Simulation summary

| Crystal | Space group | Method | Remark | ΔE$_{mix}$ vs. P-62m TaVGe and P-62m TaVSi [meV per atom] |
|---|---|---|---|---|
| V$_3$Ta$_3$Si$_2$Ge | P-6, no. 174 | LDA | doubtful: it includes the strain energy of another functional's geometry | -11.79 |